Calculated properties

r²SCAN run on MoSeS (molybdenum sulfide selenide) (Pmma) finished: ρ_calc = 5.62 g cm⁻³, signed distance to the hull of all other phases (positive above) = 1 meV per atom, atomisation energy per atom = 4.57 eV atom⁻¹